With WC, we obtain for Y6O in P-31m (on the lattice of Sc6O) a near-Fermi-level density of states (DOS, window half-width ≈ 0.2 eV) of 1.101 states/eV per atom.
With PET-MAD-S 1.6 (machine-learned potential), we obtain for Cu2In2STe2Se in P1 a VRH shear modulus G of 21.23 GPa, a Young's modulus (Voigt–Reuss–Hill average) of 56.38 GPa, a max. Γ phonon freq. (computed cell) of 281.9 cm⁻¹, an E_mix (ref. Cu2In2SSe3 and Cu2In2STe3, both C2) of 3.127 meV per atom, a Hill-averaged Poisson ratio of 0.328 and a polycrystalline P-wave velocity of 3.812 km/s.
With B3LYP, we obtain for cuprite (Cu2O) a theoretical minimum direct energy gap of 2.515 eV. In experiments on it, the band gap is 2.1 eV (direct).
Calculations on ZnSnMg4O6 in P-3m1 with AM05 yield an electron effective mass m* of 0.79 m_e.
With HSE12s, we obtain for AgPt5Pd3 in Imm2 a cell volume per atom of 15.2 A^3/atom.
With DFT (PBEsol), we obtain for Zn3CdMgO5 in Imm2 a lowest optical-branch frequency at the BZ center (negative for an imaginary mode) of 58.94 cm⁻¹.
Calculations on Bi2La2O4SeS in Pm with DFT (r2SCAN) yield an electron effective mass m* of 0.97 m_e.
With r2SCAN+rVV10+SOC, we obtain for Sn2Ti in I4/mmm a ΔHf of -0.14 eV atom⁻¹.
With DFT (PBEsol), we obtain for TiNa2TeO6 in R-3 an electron effective mass m* of 0.60 m_e.
With hybrid DFT (HSE06), we obtain for Rh2NbTi5 in P-4m2 (remark: doubtful: it includes the strain energy of another functional's geometry) a ΔHf of -0.46 eV atom⁻¹.
With hybrid DFT (HSE06), we obtain for LaLuO3 in Pnma a ΔHf of -3.61 eV atom⁻¹.
Calculations on ZnPdLa2As2O2 in P-4m2 (+0.8% biaxial strain in the (110) plane) with DFT (LDA) yield a near-Fermi-level density of states (DOS, window half-width ≈ 0.2 eV) of 0.462 states/eV per atom.
With DFT (r2SCAN), we obtain for NiCuAl in Amm2 (on the lattice of NiCuGa) a lowest optical-branch frequency at the BZ center (negative for an imaginary mode) of 68.35 cm⁻¹.
Calculations on NbLaSr2O6 in C2/m with r2SCAN+D3(BJ) yield a lowest optical-branch frequency at the BZ center (negative for an imaginary mode) of 20.60 cm⁻¹, a mean high-frequency relative permittivity of 4.298 and a direction-averaged n(0) of 2.073.
Calculations on W3Se2Te4 in P-6m2 (-2.4% uniaxial strain along [0001]) with HISS yield a theoretical band-gap energy of 0.55 eV.
With HSE06+D3, we obtain for 3R-MoSe2 (+1.5% uniaxial strain along [1-100], other dimensions held) a lowest optical-branch frequency at the BZ center (negative for an imaginary mode) of 176.1 cm⁻¹.
Calculations on CaCl4 in P-1 with rVV10 (remark: doubtful: it includes the strain energy of another functional's geometry) yield a ΔHf of -1.64 eV atom⁻¹.
Calculations on LiBaN in P42/mmc with hybrid DFT (HSE06) (remark: doubtful) yield a theoretical band-gap energy of 0.32 eV.
Calculations on CuCoW in Imm2 with HISS yield a cell volume per atom of 12.1 A^3/atom.
With MS2, we obtain for SiSn in P-6m2 (at 1 GPa) a theoretical minimum direct energy gap of 0.620 eV.
Calculations on BiCr2AgCl8 in I422 with DFT (r2SCAN) (remark: not the ground state; without LO-TO splitting) yield a top zone-centre optical mode of 305 cm⁻¹.
With SevenNet-0 (machine-learned potential), we obtain for Zn3Be2SSe4 in R3m a lowest optical-branch frequency at the BZ center (negative for an imaginary mode) of 43.14 cm⁻¹.
Calculations on ordered ZnS0.25Se0.75 in P3m1 (at 3 GPa) with hybrid DFT (HSE06) yield a lowest optical-branch frequency at the BZ center (negative for an imaginary mode) of 43.13 cm⁻¹.
With hybrid DFT (HSE06), we obtain for NaZnSb in P63mc (remark: doubtful: it includes the strain energy of another functional's geometry) a ΔHf of -0.38 eV atom⁻¹.